Calculated properties

single Sc atom on freestanding pristine monolayer 1H-NbS₂ was studied in r2SCAN+rVV10 on rev-vdW-DF2 geometries (remark: not checked against measurements; noisy, as this method makes the sheet falsely magnetic), where its out-of-plane migration barrier through the layer from the landing site equals 4.04 eV.

lone platinum atom on a free-standing one-layer 1H-NbS₂ membrane with one missing S atom in the top face was studied in r2SCAN+rVV10 on rev-vdW-DF2 geometries (remark: not checked against measurements; from below, a trap on the path costs more to leave; noisy, as this method makes the sheet falsely magnetic), where its penetration barrier from above, relative to the landing site equals 2.45 eV and its through-layer migration barrier for an atom landing on the lower face, relative to its landing site equals 1.14 eV.

one Pb atom adsorbed on free-standing monolayer h-BN with a six-atom (one-ring) hole whose 6 rim atoms are each capped by one H was studied in RPBE on r2SCAN+rVV10 geometries (remark: not checked against measurements; assumes that the spin changes freely), where its out-of-plane migration barrier through the layer from the landing site equals 1.29 eV.

single Y atom on freestanding monolayer 1H-MoS₂ with a V_Mo defect was studied in rev-vdW-DF2 on r2SCAN+rVV10 geometries (remark: not checked against measurements; a trap on the path costs more to leave; leaving the opening costs more), where its out-of-plane migration barrier through the layer from the landing site equals 0.14 eV.

one Ga atom on free-standing pristine monolayer 1T-SnS2 was studied in rev-vdW-DF2 on r2SCAN+rVV10 geometries (remark: not checked against measurements; a trap on the path costs more to leave), where its out-of-plane migration barrier through the layer from the landing site equals 2.96 eV.

Within rev-vdW-DF2 on r2SCAN+rVV10 geometries, single Cs atom on freestanding monolayer 1H-WS₂ with a V_W defect (remark: not checked against measurements) is found to have an out-of-plane migration barrier through the layer from the landing site of 5.90 eV.

Au adatom on a free-standing 1H-WSe₂ monolayer with two neighbouring V_Se2 column vacancies, top and bottom Se missing in each was studied in RPBE on r2SCAN+rVV10 geometries (remark: not checked against measurements; leaving the opening costs more), where its out-of-plane migration barrier through the layer from the landing site equals 1.61 eV.

Within r2SCAN+rVV10, single Bi atom on unsupported graphene with a six-carbon hole (one ring) functionalized with F, one per rim atom on all 6 rim atoms (remark: not checked against measurements; a trap on the path costs more to leave; the highest hop lies on one face, not in the crossing) is found to have an out-of-plane migration barrier through the layer from the landing site of 1.33 eV.

single Rh atom on freestanding monolayer 1H-WS₂ with an O_S substitutional defect in the upper face was studied in rev-vdW-DF2 on r2SCAN+rVV10 geometries (remark: not checked against measurements), where its penetration barrier from above, relative to the landing site equals 4.39 eV and its through-layer migration barrier for an atom landing on the lower face, relative to its landing site equals 4.78 eV.

Na single atom on free-standing 1L h-BN with a four-atom vacancy cluster (one N plus three neighbours) terminated by 6 H, one per rim atom was studied in HSE06+rVV10 on r2SCAN+rVV10 geometries (remark: not checked against measurements), where its out-of-plane migration barrier through the layer from the landing site equals 1.34 eV.

Within HSE06+rVV10 on r2SCAN+rVV10 geometries, one Sc atom on free-standing pristine monolayer 1T-PtS2 (remark: not checked against measurements; a trap on the path costs more to leave) is found to have an out-of-plane migration barrier through the layer from the landing site of 0.90 eV.

one Ru atom on free-standing pristine graphene was studied in HSE06+rVV10 on r2SCAN+rVV10 geometries (remark: not checked against measurements), where its out-of-plane migration barrier through the layer from the landing site equals 8.49 eV.

one Ru atom on a substrate-free GaSe single layer with an isolated Se vacancy in the uppermost Se plane was studied in RPBE on r2SCAN+rVV10 geometries (remark: not checked against measurements; a trap on the path costs more to leave; from below, a trap on the path costs more to leave; the highest hop lies on one face, not in the crossing; assumes that the spin changes freely; leaving the opening costs more), where its penetration barrier from above, relative to the landing site equals 2.67 eV and its through-layer migration barrier for an atom landing on the lower face, relative to its landing site equals 0.11 eV.

an Al adatom on suspended graphene with a double vacancy in which 4 of the edge carbons are substituted by O was studied in RPBE on r2SCAN+rVV10 geometries (remark: not checked against measurements; a trap on the path costs more to leave), where its out-of-plane migration barrier through the layer from the landing site equals 1.05 eV.

Cu adatom on freestanding 1H-MoS₂ (monolayer, ε = 4% biaxial tension) with one S vacancy on each side, nearest to each other was studied in RPBE on r2SCAN+rVV10 geometries (remark: not checked against measurements; leaving the opening costs more), where its out-of-plane migration barrier through the layer from the landing site equals 1.36 eV.

Within HSE06+rVV10 on r2SCAN+rVV10 geometries, single Ag atom on freestanding pristine monolayer ZrS₂ in the 1T phase (remark: not checked against measurements; may not be converged) is found to have an out-of-plane migration barrier through the layer from the landing site of 2.99 eV.

lone gold atom on a free-standing one-layer 1H-NbS₂ membrane with one missing S atom in the top face was studied in rev-vdW-DF2 (remark: not checked against measurements), where its penetration barrier from above, relative to the landing site equals 3.22 eV and its through-layer migration barrier for an atom landing on the lower face, relative to its landing site equals 3.22 eV.

Within RPBE on r2SCAN+rVV10 geometries, one Ti atom on suspended graphene with a V2 defect whose 4 dangling-bond atoms are exchanged alternately for N and O (remark: not checked against measurements; leaving the opening costs more) is found to have an out-of-plane migration barrier through the layer from the landing site of 0.53 eV.

single Au atom on freestanding 1H-MoS₂ monolayer with two adjacent S vacancies in the top S layer was studied in HSE06+rVV10 on r2SCAN+rVV10 geometries (remark: not checked against measurements), where its penetration barrier from above, relative to the landing site equals 5.16 eV and its through-layer migration barrier for an atom landing on the lower face, relative to its landing site equals 2.94 eV.

single Pt atom on freestanding pristine monolayer PtS₂ in the 1T phase was studied in RPBE on r2SCAN+rVV10 geometries (remark: not checked against measurements), where its out-of-plane migration barrier through the layer from the landing site equals 3.18 eV.

Within HSE06+rVV10 on r2SCAN+rVV10 geometries, isolated Ga atom on substrate-free single-layer h-BN with a 21.8° misorientation tilt boundary of pentagons and heptagons having homonuclear B-B bonds (remark: not checked against measurements) is found to have a penetration barrier from above, relative to the landing site of 4.72 eV and a through-layer migration barrier for an atom landing on the lower face, relative to its landing site of 4.45 eV.

one Mn atom on free-standing monolayer 1H-MoSe2 with O in place of one Se of the upper face was studied in HSE06+rVV10 on r2SCAN+rVV10 geometries (remark: not checked against measurements; assumes that the spin changes freely), where its penetration barrier from above, relative to the landing site equals 2.93 eV and its through-layer migration barrier for an atom landing on the lower face, relative to its landing site equals 2.30 eV.

Within r2SCAN+rVV10, single Pd atom on freestanding 1H-MoS₂ monolayer with an S divacancy formed by removing the top and bottom S atoms of one column (remark: not checked against measurements) is found to have an out-of-plane migration barrier through the layer from the landing site of 3.83 eV.

Within HSE06+rVV10 on r2SCAN+rVV10 geometries, one Sc adatom on free-standing graphene with a H-saturated four-atom hole (one C and its three neighbours removed), one H per each of 6 edge atoms (remark: not checked against measurements; leaving the opening costs more) is found to have an out-of-plane migration barrier through the layer from the landing site of 0.21 eV.

Within rev-vdW-DF2 on r2SCAN+rVV10 geometries, Pd adatom on a free-standing graphene sheet with a C monovacancy edged by 3 N dopants, one on each rim site (remark: not checked against measurements) is found to have an out-of-plane migration barrier through the layer from the landing site of 2.70 eV.

one Cu atom adsorbed on 6% biaxially tensile-strained free-standing pristine graphene was studied in RPBE on r2SCAN+rVV10 geometries (remark: not checked against measurements), where its out-of-plane migration barrier through the layer from the landing site equals 5.17 eV.

Within r2SCAN+rVV10, single Ru atom on freestanding 1H-MoS₂ monolayer with two adjacent S vacancies in the top S layer (remark: not checked against measurements; from below, a trap on the path costs more to leave) is found to have a penetration barrier from above, relative to the landing site of 3.05 eV and a through-layer migration barrier for an atom landing on the lower face, relative to its landing site of 1.00 eV.

Within rev-vdW-DF2 on r2SCAN+rVV10 geometries, one Ga atom on a substrate-free GaS single layer with an isolated S vacancy in the uppermost S plane (remark: not checked against measurements) is found to have a penetration barrier from above, relative to the landing site of 2.40 eV, a through-layer migration barrier for an atom landing on the lower face, relative to its landing site of 2.29 eV and a penetration barrier through the sheet from the most stable site of 2.09 eV.

Within rev-vdW-DF2 on r2SCAN+rVV10 geometries, one Mo atom on a substrate-free GaSe single layer with an isolated Se vacancy in the uppermost Se plane (remark: not checked against measurements; the top is a crossing of two electronic states; a trap on the path costs more to leave; from below, a trap on the path costs more to leave; leaving the opening costs more; this method shows no barrier at that structure) is found to have a through-layer migration barrier for an atom landing on the lower face, relative to its landing site of -0.11 eV.

one Mg adatom on free-standing graphene with a H-saturated four-atom hole (one C and its three neighbours removed), one H per each of 6 edge atoms was studied in HSE06+rVV10 on r2SCAN+rVV10 geometries (remark: not checked against measurements; assumes that the spin changes freely), where its out-of-plane migration barrier through the layer from the landing site equals 1.08 eV.

Within r2SCAN+rVV10 on rev-vdW-DF2 geometries, single Sn atom on freestanding pristine monolayer 1H-TaS₂ (remark: not checked against measurements; noisy, as this method makes the sheet falsely magnetic) is found to have an out-of-plane migration barrier through the layer from the landing site of 6.15 eV.

Within RPBE on r2SCAN+rVV10 geometries, one In atom on free-standing graphene with a six-atom hole (one ring) whose 6 rim atoms are replaced by N (remark: not checked against measurements; leaving the opening costs more) is found to have an out-of-plane migration barrier through the layer from the landing site of 0.39 eV.